Simulation summary

DFT (r2SCAN) run on TiPdZn6 (P4/mmm) finished: elastic constant (C11) = 199 GPa, elastic constant (C12) = 62.4 GPa, elastic constant (C13) = 101 GPa, elastic constant (C33) = 166 GPa, elastic constant (C44) = 81.4 GPa, elastic constant (C66) = 49.2 GPa
DFT (r2SCAN) run on SrPd2ZnGa (I-4m2, no. 119) finished: plasma frequency = 5.41 eV, rms Fermi velocity = 7.63 ×10⁵ m/s, resistivity times mean free path = 13.5 ×10⁻¹⁶ Ω m², lowest plasma frequency = 3.92 eV, highest plasma frequency = 6.01 eV, resistivity times mean free path along best axis = 11.2 ×10⁻¹⁶ Ω m²
r²SCAN+U+rVV10 run on Sn2MoF8 (P-1) finished: hole mass (at 14° from [10−1]) = 2.2 m_e, hole mass (at 21° from [01−1]) = 4.3 m_e, hole mass (at 14° from [111]) = 15 m_e
r²SCAN+rVV10 run on BaAgBi (P63/mmc) finished: colour CIELAB (L*) = 78, colour CIELAB (a*) = -5, colour CIELAB (b*) = 11, colour CIELAB (C*) = 12
DFT (r2SCAN) run on CuZnAuO4 (Imma) finished: volume = 12.9 Å³/atom
r²SCAN+rVV10 run on Ni5Ga2Te4 (P-3m1, no. 164) finished: calculated band gap = 0.00 eV
DFT (r2SCAN) run on Mn3Sc3S8 (C2/m) finished: electrons per atom (filled shells, Mn 3d) = 5.2, band centre from the valence band top (filled shells, Mn 3d) = -2.85 eV, electrons per atom (filled shells, Sc 3d) = 1.6, electrons per atom (filled shells, S 3p) = 4.9, band centre from the valence band top (filled shells, S 3p) = -2.69 eV
r²SCAN shifted to the HSE06 gap run on Ra2SrSc2O6 (I4/mmm, no. 139) finished: onset of direct absorption at 1 per μm = 4.90 eV, calculated onset above band gap = 0.88 eV, onset of direct absorption at 10 per μm = 5.71 eV, direct absorption at 589 nm = 0.00 per μm, efficiency of an ideal solar cell 0.5 μm thick by direct absorption = 0.0 %
r²SCAN+rVV10 run on C8H14N18 (P2_1/c, no. 14) finished: nearest neighbours (H–N) = 1.03 Å, nearest neighbours (C–H) = 1.08 Å, nearest neighbours (N–N) = 1.26 Å, nearest neighbours (C–N) = 1.34 Å
DFT (r2SCAN) run on VNiRh6 (I4/mmm, no. 139) finished: permittivity at 633 nm (ε1) = -27, permittivity at 633 nm (ε2) = 40
r²SCAN+rVV10 run on K3Tl4AgCl8 (R-3m, no. 166) finished: nearest neighbours (Ag–Cl) = 2.88 Å, nearest neighbours (K–Cl) = 3.05 Å, nearest neighbours (Tl–Cl) = 3.15 Å
r²SCAN with spin–orbit coupling run on LaMg2MnH8 (P-3m1) finished: valence spin splitting = 0.00 meV, valence spin splitting coefficient α = 0.00 eV Å, conduction spin splitting = 0.00 meV, conduction spin splitting coefficient α = 0.00 eV Å